Simulation summary

Li2ZrF6 (space group P-31m); r2SCAN, quasi-harmonic to first order; average linear CTE at room temperature (r2SCAN) 22.7 10⁻⁶/K; mode-averaged Grüneisen parameter at room temperature calculated with the r²SCAN functional 1.32; r2SCAN thermal pressure coefficient at room temperature 4.11 MPa/K
CaZn7O8 (space group P3m1); r2SCAN, quasi-harmonic to first order; average linear CTE at room temperature (r2SCAN) 4.3 10⁻⁶/K; mean α_L (r²SCAN, 300–1000 K) 5.8 10⁻⁶/K; mode-averaged Grüneisen parameter at room temperature calculated with the r²SCAN functional 0.63; r2SCAN thermal pressure coefficient at room temperature 1.70 MPa/K; α_a (300 K, r2SCAN) 4.6 10⁻⁶/K; coefficient of thermal expansion α_b in the b direction at room temperature calculated with r2SCAN 4.6 10⁻⁶/K
La3Te4Br (space group Pnma); r2SCAN, quasi-harmonic to first order; average linear CTE at room temperature (r2SCAN) 4.0 10⁻⁶/K; mode-averaged Grüneisen parameter at room temperature calculated with the r²SCAN functional 0.22; r2SCAN thermal pressure coefficient at room temperature 0.25 MPa/K; α_a (300 K, r2SCAN) -23.7 10⁻⁶/K; coefficient of thermal expansion α_b in the b direction at room temperature calculated with r2SCAN 20.0 10⁻⁶/K; thermal expansion coefficient along the c axis at room temperature calculated with r2SCAN 15.7 10⁻⁶/K
EuTe2 (space group P4/nmm); r2SCAN+rVV10, quasi-harmonic to first order; average linear CTE at room temperature (r2SCAN) 20.4 10⁻⁶/K; mode-averaged Grüneisen parameter at room temperature calculated with the r²SCAN functional 2.02; r2SCAN thermal pressure coefficient at room temperature 2.74 MPa/K